Computed values

compound  case  functional  remark  ΔE_elec of reaction [eV]  free energy of reaction, ΔGr, at 200 °C and a partial pressure of 1 bar for each gas [eV]  free energy of reaction, ΔGr, at 300 °C and a partial pressure of 1 bar for each gas [eV]  free energy of reaction, ΔGr, at 400 °C and a partial pressure of 1 bar for each gas [eV]
the reaction Ru(MeCp)2(g) + 12 H2(g) → Ru(s) + 5/2 C2H4(g) + 7 CH4(g)  -  r2SCAN+rVV10//rev-vdW-DF2  this method missed its lab check, putting depositions too far uphill  -7.90  -5.00  -4.75  -4.46
reaction Ir(acac)3(g) + 57/4 O2(g) → Ir(s) + 9 CO2(g) + 6 CO(g) + 21/2 H2O(g)  acac: acetylacetonate  r2SCAN+rVV10//rev-vdW-DF2  this method missed its lab check, putting depositions too far uphill  -50.77  -58.33  -59.85  -61.36